Calculated properties

According to r²SCAN on HSE06 geometries, Rh_{Si} in 4H-SiC (4H polytype, charge -1, spin 1, on the hexagonal site of Si, about Cs symmetry, nucleus: C with 3 Si at 1.83 to 1.84 Å and 1 Rh at 2.06 Å, 2.06 Å from the atom with the most spin) (remark: the ground state is unsure) has an atomic spin population (Voronoi partitioning) of 0.193 electrons.
At the PBEsol on HSE06 geometries level, a nearest-neighbor N_{O}–Y_{Hf} pair in monoclinic HfO₂ (charge +3, spin 1/2, on the O site with 3 Hf at a mean 2.08 Å, about C1 symmetry, nucleus: Hf with 7 O at 2.03 to 2.31 Å, 3.08 Å from the atom with the most spin) shows an atomic spin population (Voronoi partitioning) of 0.012 electrons.